Calculated properties

the GeBr⁺ + Cl + 2e⁻ channel in electron ionization of gaseous GeClBr was studied in PBE0-D3(BJ)//ωB97X-D3(BJ) (remark: not checked against measurements), where its thermochemical reaction threshold ΔE(0 K) equals 11.37 eV. Within PBEsol + Landauer transport, the fcc Cu Σ3(111)[11̄0] symmetric tilt GB (coherent twin) with Zn solute (sitting substitutionally on Cu positions, solute excess counted as 1.51 solute atoms per nm²) (remark: the same calculation in r2SCAN missed its lab check on pure metals' clean boundaries; the solute hardly binds there; the solute's site lies off the boundary plane; may not be converged) is found to have a ΔγGB (specific resistance change from the clean GB) of -0.006 fΩ m², an area-specific resistance of 0.0207 fΩ m², an average electron reflection coefficient of 2.25 % and a G/A (Landauer) of 1.089 ×10¹⁵ S/m². In-substituted 3C-SiC (F-43m) at a doping level of 1.8×10²¹ atoms/cm³ (3.7% of C lattice positions) (periodic dopants in charge state q = 0, undoped lattice parameters from r2SCAN, w/o SOC) was studied in HSE06 on r2SCAN geometries (remark: not checked against measurements; one dopant per cell can't show mixed charge states), where its number of mobile carriers per dopant in the bands of the host equals 0.00. Within r2SCAN+rVV10, the reaction Ru(dmbd)(CO)3 → Ru(dmbd)(CO)2* + CO* (Ru(dmbd)(CO)3 = tricarbonyl(2,3-dimethylbutadiene)ruthenium) at a full inhibitor layer of acetic acid (bound by AcOH → C2H3O2* + ½ H2; 5.6 per nm²), less one molecule per cell, on bare TiN(100) surface (cell footprint 1.78 nm²) (remark: not checked against measurements; its electronic state is in doubt) is found to have a ΔE_rxn (separated reactants → adsorbed products) of -0.07 eV. The etch step *AlCl + *OH + HF(g) + HF(g) → *AlCl-F + HF(g) + H2O(g) (HF turning OH into H2O, with a second HF as the proton's relay) on alpha-Al₂O₃ (0001) after chlorination, with 5.1 singly coordinated Cl and 5.1 bridging OH per nm² (computational cell spanning 1.37 nm² in the surface plane) was studied in transition-state theory on r2SCAN+rVV10 (remark: not checked against measurements), where its log10 of the rate constant in s⁻¹ for passage from the adsorbed state through the TS at 25 °C equals -9.5, its log10 of the rate constant in s⁻¹ for passage from the adsorbed state through the TS at 250 °C equals -0.3 and its log10 of the rate constant in s⁻¹ for passage from the adsorbed state through the TS at 600 °C equals 4.4. V_O + S near the interface of a-HfO₂ on a-In₂O₃ (distance from interface 1 into the amorphous HfO₂: 2.0 Å) was studied in TASK (remark: one site in one model; one charge is only metastable; includes a wider rearrangement of the stack; the same calculation in HSE06 missed its lab check), where its +2/+1 trap level above the valence band edge of amorphous In₂O₃ equals 2.61 eV. The band of the Si-H stretch of SiH bonded to Ge and two Si (one mode per cell) at the reacting site after the step Cl* + H* → HCl(g) (with one atom from each of two neighbouring top atoms that aren't dimerised (SiH-Cl and GeH-H); each site atom also has an outer H) on otherwise H-passivated Si(001)-(2×1) surface (cell covering 2.4 square nanometres) was studied in DFT (PBEsol) (remark: not checked against measurements; the product may have lower forms; rough, from few k-points), where its in-plane IR intensity per cell (x + y) equals 18 km/mol. Within detailed balance with unit sticking on r2SCAN+rVV10//rev-vdW-DF2, CH3C(CH3)NH adsorbed on Si-terminated Mo3Si(110) (remark: the same calculation in rev-vdW-DF2 missed its lab check on binding energies) is found to have a log₁₀ of the desorption rate coefficient in s⁻¹ at 200 °C of 4.1, a log₁₀ of the desorption rate coefficient in s⁻¹ at 300 °C of 6.6 and a log₁₀ of the desorption rate coefficient in s⁻¹ at 400 °C of 8.4.